Calculated properties

| compound | space group | method | P-wave modulus M as provided to AMSET [GPa] |
|---|---|---|---|
| ZnIn2SnP4 | I-42m | strained cells' stresses (r2SCAN+rVV10) | 123 |
| PS2 | P21 | strained cells' stresses (r2SCAN+rVV10) | 27 |